Computed values

Task: estimate the r2SCAN meta-GGA result for the (011) surface of Ti3Ta3Si4 (Amm2) (ending in Si over Ti, Ti, Si, Ta, Si and Ta and, on the other side, ending in Ta over Si and Ti).
Answer: mean surface energy γ 2.69 J m⁻² and isotropic part of the mean tensile surface stress 1.7 N/m

Q: What does r2SCAN+rVV10 give for the (12-1) surface plane of LaAs$_{2}$ (lanthanum diarsenide) (P2$_{1}$/c) (top layer La, then LaAs$_{3}$)?
A: The surface relaxation Δz of the outer La atoms (relative to the slab center, outward positive) is -0.23 Å.

Task: estimate the r2SCAN with HSE06 band edges result for a Cl-for-O substitution in macedonite (lead(II) titanate) (Wyck. 1b, frac. coords. 0.5 0.5 0.84) (remark: further charges may be stable).
Answer: no. of unpaired e⁻ (charge +1) 0.00 and no. of unpaired e⁻ (charge 0) 1

Task: estimate the r2SCAN with HSE06 band edges result for a Cl-for-O substitution in BaAu$_{2}$O$_{4}$ (I4$_{1}$/a) (host decomposition products as atomic reservoirs) (remark: further charges may be stable).
Answer: energy of defect formation with the Fermi level at the gap centre 2.89 eV